rSCAN predicts that monoclinic MnPS3 (space group #12) has a net spin moment of 0.0 μ_B/atom. GGA-PBEsol predicts that rhombohedral MnTiO3 (manganese titanium oxide) (space group #161) (biaxial ε_∥ = -2.25%, (0001) plane) has a net spin moment of 0.0 μ_B/atom. r2SCAN+rVV10 predicts that tetragonal Sr2NiTeO6 (space group #87) (+1% axial strain in the [001] direction) (remark: not the ground state) has a net spin moment of 0.2 μ_B/atom. HSE06 gives trigonal Ge2VSbTe5 (space group #156) (biaxial ε_∥ = +1.6%, (0001) plane) a net spin moment of 0.2 μ_B/atom. r²SCAN predicts that orthorhombic intermetallic AlCoPtNi (space group #47) has a net spin moment of 0.5 μ_B/atom. PBE+U gives Ni3Cu2SnO8 (space group P63mc) a net spin moment of 0.1 μ_B/atom. r2SCAN+rVV10 predicts that tetragonal intermetallic MnFePd3Ni3 (space group #99) (biaxial ε_∥ = -1%, (001) plane) has a net spin moment of 1.3 μ_B/atom. GGA-PBE gives rhombohedral Mn2SSe (space group #166) (ferromagnetic order) a net spin moment of 2.2 μ_B/atom.